Computed values

intermetallic MnPd₁₄Ga in No. 123, neutral Mn-on-Pd antisite defect (site 3 of 5), 32-atom supercell, referenced to the pure elements
functional: HSE06
remark: doubtful: it includes the strain energy of another functional's geometry
energy of formation: -1.66 eV

InGa₂P₂Sb in No. 8, neutral In-on-Ga antisite defect (next to 2 P and 2 Sb), 36-atom supercell, referenced to the pure elements
functional: HSE06
remark: doubtful: it includes the strain energy of another functional's geometry
energy of formation: 0.46 eV

ordered GeS₀.₂₅Te₀.₇₅ in No. 8, neutral Te vacancy defect (site 1 of 4), 32-atom supercell, referenced to the pure elements
functional: optB86b-vdW
remark: doubtful: it includes the strain energy of another functional's geometry
energy of formation: 2.29 eV

RuCu3Al6 in P3m1, neutral Cu vacancy (site 3 of 3), 30-atom cell, from the pure elements
functional: PBEsol
energy of formation: 1.41 eV

Rb₂Si₂Se₅ in No. 15, neutral Se vacancy defect (site 6 of 6), 36-atom supercell, referenced to the pure elements
functional: MACE-MPA-0 (machine-learned potential)
energy of formation: 1.34 eV

intermetallic PdAg₂ in No. 62, neutral Ag vacancy defect (site 1 of 2), supercell size: 36 atoms, chemical potential limit: Pd-rich
functional: PBEsol
energy of formation: 1.18 eV

PdGeTe in No. 198, neutral Pd-on-Ge antisite defect, 24-atom supercell, referenced to the pure elements
functional: r2SCAN+SOC
remark: doubtful: it includes the strain energy of another functional's geometry
energy of formation: 0.91 eV

Ba2Sr3Ga5Sn in P-6m2, neutral Ba interstitial, 33-atom cell, from the pure elements
functional: PET-OMat-S (machine-learned potential)
energy of formation: 3.19 eV

intermetallic Y₄Au₃Zn in No. 25, neutral Y vacancy defect (next to 3 Au and 4 Zn), 32-atom supercell, referenced to the pure elements
functional: PET-OMat-S (machine-learned potential)
energy of formation: 2.46 eV

CaAu2GaGe in P4/nmm, neutral Ge vacancy, 30-atom cell, from the pure elements
functional: r2SCAN+SOC
remark: doubtful: it includes the strain energy of another functional's geometry
energy of formation: 1.16 eV

Hf2TiCN2 in P-3m1, neutral Hf vacancy, 24-atom cell, from the pure elements
functional: LAK
remark: doubtful: it includes the strain energy of another functional's geometry
energy of formation: 4.53 eV

Ge₇SSe₅Te in No. 8, neutral Ge-on-Se antisite defect (site 3 of 5), 42-atom supercell, referenced to the pure elements
functional: MACE-MPA-0 (machine-learned potential)
energy of formation: 1.20 eV